Calculated properties

| Formula | Space group | Functional | Result |
|---|---|---|---|
| Rh3ZnC | Pm-3m | r²SCAN | ħω_p 4.13 eV; rms electron group velocity at EF 3.49 ×10⁵ m/s; interconnect figure of merit ρλ 10.5 ×10⁻¹⁶ Ω m² |
| SrCu6Si4 | P-6m2 | r²SCAN | ħω_p 4.85 eV; rms electron group velocity at EF 6.58 ×10⁵ m/s; interconnect figure of merit ρλ 14.6 ×10⁻¹⁶ Ω m²; minimum plasma energy ħω_p 4.38 eV; maximum plasma frequency 5.67 eV; ρ × λ (best axis) 11.6 ×10⁻¹⁶ Ω m² |